Calculated properties

crystal	symmetry	system	functional	remark	result
TiNi2Si2	I4/mmm	-	LDA	-	V/N 12.4 A^3/atom
NaLaO2	R3m	-	TASK	-	reciprocal of the direction-averaged inverse hole effective mass 1.652 m_0
Pb3Ge3S2Se2Te2	Cm	-	SG4	doubtful	effective mass of electrons 0.17 m_0
HfNbAg	P4/nmm	-	r2SCAN	-	ρ × λ parallel to the c axis 18.77 10⁻¹⁶ Ω m²
Ti2PtNiCu2Al2	P-4m2	-	r2SCAN	-	formation enthalpy -0.64 eV per atom
TiCu2Sn	P4/mmm	-	r2SCAN+rVV10	-	calculated band gap 0.00 eV
ordered Cd0.5Hg0.5Se	Cm	-	LDA	-	V/N 27.2 A^3/atom
ZrTiGe	P4/nmm	-	LDA	-	density of states within about 0.4 eV of the Fermi energy 0.841 states/eV per atom
ordered SnS0.25Se0.75	R-3m	-3.6% [1-100] uniaxial strain	r2SCAN	-	lattice parameter along the a axis 4.116 Å; unit-cell parameter c 41.90 Å; theoretical density 5.897 g/cm³; average nearest-neighbor distance 2.942 Å; minimum first-shell distance around Sn 2.884 Å; distance from Sn to its farthest first-shell neighbor 3.001 Å
VInF3	Pm-3m	-	r2SCAN	-	effective mass of electrons 0.41 m_0
Pb2ScNbO6	P4/mmm	-	r2SCAN+rVV10	doubtful	effective mass of electrons 0.47 m_0
BaScAgS2Se	Cmcm	3 GPa	PBEsol	without LO-TO splitting	highest optical phonon frequency at Γ 315 cm-1
ordered AlTlS0.5Se1.5	P3m1	-	HSE06	-	calculated band gap 0.33 eV
MgVI4	R-3m	-	PET-OMat-S+D3(BJ) (machine-learned potential)	-	C44 4.07 GPa; Voigt-Reuss-Hill Poisson ratio ν_VRH 0.271
Sr2ZnBiAs	Cmc21	-	r2SCAN	without LO-TO splitting	highest optical phonon frequency at Γ 225 cm-1
AlGaSe5	I-4	-	vdW-DF-C09	-	Debye temperature from elastic constants 255.4 K